First-principles data

Te₂SiO₆ (P2₁/c); LDA (remark: doubtful); formation energy: -1.94 eV/atom